| compound | symmetry | system | functional | specific surface energy [J/m^2] |
|---|---|---|---|---|
| AgNiVO4 | Pnma | (110) surface | r²SCAN+U | 0.71 |
| HfSnS3(0 2 1) surface | Cmc21 | - | r²SCAN+rVV10 | 0.44 |
| ScPdZn(0 2 1) surface | Cmcm | - | r2SCAN | 1.46 |
| MgAlPS(11-20) surface | R3m | - | r2SCAN | 0.83 |
| PdPt4S5 | P42/m | (121) surface | r2SCAN | 0.88 |
| GdLu3O6(0 1 1) surface | Ibca | - | r2SCAN | 1.39 |
| La2BiSbO4Se2(1 1 3) surface | Amm2 | - | r2SCAN | 0.74 |
| TaNbRe2(3 3 1) surface | Fm-3m | - | r2SCAN | 3.52 |